Computed values

La2BiFeO6 [R3], neutral Cu interstitial, 30-atom cell
functional: mTASK
total spin moment ms of the cell: 14 Bohr magnetons
largest atomic spin magnetic moment: 4.265 Bohr magnetons

Al5Ti(010) [No. 12], 4.3 Å thick film
functional: v2-sregTM
vacuum work function: 4.20 eV

SrCa7N4H4 [R3m]
functional: r2SCAN
Debye temperature from elastic constants: 506.9 K

Al4Pd2Mn [No. 12]
functional: r2SCAN
lattice parameter along the a axis: 7.392 Å
cell parameter along the b axis: 4.265 Å
c lattice constant: 7.255 Å
mass density: 5.803 g/cm³
mean nearest-neighbor separation: 2.547 Å
average distance between Mn and its 14 nearest neighbours: 2.795 Å

μ-Fe6Nb7
functional: PBEsol
bulk modulus B0: 210 GPa

RbCuF3 [I4/mcm], (100) surface, 11.8 Å film
functional: PBEsol
electronic DOS in a window of about ±0.2 eV centered on the Fermi energy: 0.250 states/eV per atom

AsP [No. 12], sheet, 2L
functional: r2SCAN+D3(BJ)
energy of cleavage: 0.25 J/m2

RuMoV(100) [No. 129], 7.5 Å thick film
functional: r2SCAN
specific surface energy: 3.07 J/m2

PtSnS2Se2 [No. 8], sheet, 2L
functional: LDA
calculated Eg (direct): 1.042 eV

V2Zn3O8 [No. 166]
functional: HSE06
bulk modulus B0: 131 GPa
lab value: V2Zn3O8 (Cmce): bulk modulus 120 GPa (298 K, X-ray diffraction)

RuNbP(010) [No. 62], 5.6 Å thick film
functional: TM
vacuum work function: 4.42 eV

Bi2RhCa [No. 129]
functional: PBEsol
C33: 76.10 GPa
C44: 24.26 GPa
ν (Hill average): 0.302
longitudinal sound speed in the polycrystalline material: 3.019 km/s
aggregate shear-wave velocity VS: 1.608 km/s
Debye temperature from elastic constants: 183.9 K

MgAu2ZnAl [P3m1], (11-20) surface, 6.7 Å film
functional: PBEsol
specific surface energy: 0.99 J/m2

CuCeLaO4 [No. 63]
functional: MACE-MPA-0 (machine-learned potential)
E_f: -2.86 eV/atom

AlFe14Si [No. 123], Cr on the Fe site (site 3 of 5), sublattice concentration 1/28
functional: r2SCAN
remark: doubtful
electronic DOS in a window of about ±0.4 eV centered on the Fermi energy: 0.617 states/eV per atom
spin polarization near the Fermi level: -42.12 %
total spin moment ms of the cell: 66.3 Bohr magnetons
largest atomic spin magnetic moment: 2.848 Bohr magnetons

Hf2AsP [P63/mmc], (11-20) surface, 5.5 Å film
functional: HSE06
calculated band gap Eg: 0.00 eV

Zr5Fe4Co [P4/mmm], (110) surface, 4.4 Å film
functional: r2SCAN+rVV10
electronic DOS in a window of about ±0.2 eV centered on the Fermi energy: 1.002 states/eV per atom
spin polarization near the Fermi level: -41.00 %
largest atomic spin magnetic moment: 2.503 Bohr magnetons

Ir2CaBaN2 [No. 115], Na on the Ca site, sublattice concentration 1/4
functional: r2SCAN
lattice parameter along the a axis: 3.738 Å
c lattice constant: 7.930 Å
average bond length at the dopant site (4 nearest neighbors): 2.534 Å
per-atom volume change ΔV/V0: -0.263 %

HfPd5Al [P4/mmm], Cd substituting for Pd (12-fold site), 1 in 20
functional: HSE06
substitution energy E_sub: 1.26 eV

Zr3Co2Cu3 [P-62m], (10-10) surface, 17.0 Å film
functional: LDA
vacuum work function: 3.99 eV

RuVBaO6(11-20) [No. 149], 10.2 Å thick film
functional: HSE06
remark: not the ground state
mean nearest-neighbor separation: 1.859 Å
geometric slab thickness excluding atomic radii: 10.41 Å
minimum nearest-neighbour distance: 1.597 Å

IrRu2Sc3(10-10) [No. 164], 11.7 Å thick film
functional: MS-PBEl
electronic DOS in a window of about ±0.2 eV centered on the Fermi energy: 0.562 states/eV per atom

AlGaIn2As4 [No. 121], Pb on the Ga site, sublattice concentration 1/5
functional: B3LYP
calculated widest DOS gap near the Fermi level EF: 0.384 eV
largest atomic spin magnetic moment: 0.043 Bohr magnetons

Ag6ZnSn2 [Immm], neutral Zn-on-Ag antisite (11-fold site), 27-atom cell
functional: r2SCAN
average outward breathing displacement of the defect's nearest neighbours: -0.017 Å
maximum displacement of a host atom from its unrelaxed position: 0.053 Å